At the optB88-vdW//r²SCAN+rVV10 level, the reaction O-H* + Hf(NMe2)4 → O-Hf(NMe2)3* + HNMe2 (Hf(NMe2)4 = tetrakis(dimethylamido)hafnium) at a full inhibitor layer of p-toluidine (bound by toluidine + OH* → C7H8N* + H2O; 4.2 per nm²), less one molecule per cell, on amorphous HfO2 with 6.7×10¹⁴ OH/cm² (1.19 nm² cell) (remark: not checked against measurements; one patch of a glass that a learned potential made) shows a ΔE_rxn (separated reactants → separated products) of -0.11 eV.